Computed values

We ran PET-MAD-S 1.6 (machine-learned potential) on Au2LiZn4 in R-3m, No. 166 (remark: without LO-TO splitting) and found that its highest phonon wavenumber at q = 0 (without LO–TO splitting) is 406 cm^-1.